Simulation summary

Within PBEsol ΔSCF on r2SCAN+rVV10 geometries, a surface Ta atom (bonded to 5 N, and to C of the adsorbate; 0.6 Å below the adsorbate-free surface's top heavy atom; one of 2 alike) beside intact adsorbed benzene on structurally distorted (100)-oriented cubic TaN with a bare surface (coverage 0.65 per nm²) (remark: its lab check passed, but had no case like this; the thin slab distorts; the surface is metastable, as it has a lower form; the slab is probably too thin, so it may be 0.4 eV off) is found to have a binding energy offset of the tantalum 4f7/2 photoemission peak from the substrate's own peak of -0.27 eV.